DFT results

When the (110) surface of NaAlSe2 [I-42d] (9.4 Å film) is calculated with PBEsol+D3 (remark: doubtful: it includes the strain energy of another functional's geometry), the surface energy is 0.6 J/m².
We ran r2SCAN+rVV10 on D023 Ag$_3$Mg and found that its density of states N(E) averaged over approximately E$_F$ ± 0.2 eV is 0.235 states/eV per atom.
When the Au$_\text{Pd}$ defect (site 2 of 4) in BiPd$_9$Fe$_2$ [No. 123] (1 in 18) is calculated with SCAN+rVV10 (remark: doubtful: it includes the strain energy of another functional's geometry), the energy of substitution is 0.0 eV.
When Mg$_3$Ge$_2$ [No. 96] is calculated with PBEsol, the length of lattice vector a is 5.322 angstrom and the c-axis length is 13.84 angstrom.
When the Sb$_\text{Se}$ defect (site 4 of 7) in Al$_3$Ga$_5$TeSe$_7$ [No. 156] (3.57% Sb) is calculated with r2SCAN+D3(BJ) (remark: doubtful: the moment doesn't fit the electron count, so bands are partly filled on this k-mesh), the net spin magnetic moment per cell is 0.788 μ_B and the highest spin magnetic moment among all atomic sites is 0.103 μ_B.
When Zr3Pd2Zn [P4mm] is calculated with LDA, the density of states N(E) averaged over approximately E$_F$ ± 0.4 eV is 0.814 states/eV per atom.
When a (001) film of Au3Ga2Al (about 10 Å thick ({001} on the underlying tetragonal axes)) is calculated with PBEsol, the calculated band gap is 0.0 eV.
We ran optB86b-vdW on GaCdNO [No. 29] (remark: doubtful: it includes the strain energy of another functional's geometry) and found that its enthalpy of formation is -0.9 eV atom⁻¹.
When an ultrathin sheet of VSe$_2$ [No. 187] (4 layers) is calculated with optB88-vdW, the magnetic moment per atom is 0.3 μB per atom.
We ran r2SCAN on W$_2$CdZnSe$_8$ [No. 3] and found that its theoretical density is 7.183 g/cc, its mean distance to the closest neighbouring atom is 2.501 angstrom, its length of lattice vector a is 5.532 angstrom, its b-axis lattice constant is 7.335 angstrom, its c-axis length is 6.708 angstrom and its lattice parameter β (conventional cell) is 91.07 °.
When the (010) surface of KSnH [P21/m] (6.9 Å film) is calculated with r2SCAN+SOC (remark: doubtful: it includes the strain energy of another functional's geometry), the surface energy is 0.3 J/m².
We ran PBEsol on the Si$_\text{As}$ defect in In$_4$NPAs$_2$ [No. 111] (1 in 8) and found that its density of states N(E) averaged over approximately E$_F$ ± 0.4 eV is 0.218 states/eV per atom.